With SCAN, we obtain for Nb$_{3}$Ru$_{2}$Al$_{7}$ (Fmmm) (-0.5% biaxial strain in the (100) plane) a density of states within about 0.4 eV of the Fermi level of 0.646 states/eV per atom. With LDA, we obtain for iron carbide (Fe$_{3}$C) (Pnma) (-0.75% biaxial strain in the (100) plane) a density of states within about 0.4 eV of the Fermi level of 0.848 states/eV per atom, a spin polarisation near the Fermi level of -14.59 % and a largest spin moment on one atom of 1.963 μB.